Simulation summary

We ran DFT-PBEsol on Pb4Hg2Se2TeS3 (space group C2) and found that its energy of formation is -0.27 eV per atom.

We ran PET-OMat-S (machine-learned potential) on CuAl₃ (space group P3̄m1, No. 164) and found that its energy of formation is -0.04 eV per atom.